DFT results

formula & symmetry & case & theory & result \\
\hline
Nb2TcOs & Fm-3m & (110) surface & r2SCAN meta-GGA & adsorption energy of O by r2SCAN -2.574 eV \\
hexagonal SnTi$_{3}$N$_{2}$(10$\bar{1}$2) slab & P6$_{3}$/mmc & - & r2SCAN meta-GGA & adsorption energy of O by r2SCAN -3.059 eV \\
rhombohedral Ti$_{5}$Al$_{2}$N$_{3}$(01$\bar{1}$2) slab & R$\bar{3}$m & - & r2SCAN meta-GGA & adsorption energy of O by r2SCAN -2.863 eV \\
rhombohedral silver antimony telluride(10$\bar{1}$4) slab & - & slab: large & r2SCAN meta-GGA & adsorption energy of O by r2SCAN 1.68 eV \\
LaRh3PtB & P6/mmm & (0001) surface & r2SCAN meta-GGA & adsorption energy of O by r2SCAN -0.24 eV; adsorption energy of CO by r2SCAN -2.19 eV; adsorption energy of O less that of CO by r2SCAN 1.948 eV \\
cubic AlTa$_{6}$Sb & Pm$\bar{3}$ & - & r2SCAN meta-GGA & adsorption energy of O by r2SCAN -3.091 eV \\
orthorhombic GaFeMn(210) slab & Pnma & - & r2SCAN meta-GGA & adsorption energy of O by r2SCAN -0.757 eV \\
orthorhombic SnZr$_{2}$Y(010) slab & Cmcm & - & r2SCAN meta-GGA & adsorption energy of O by r2SCAN -1.173 eV \\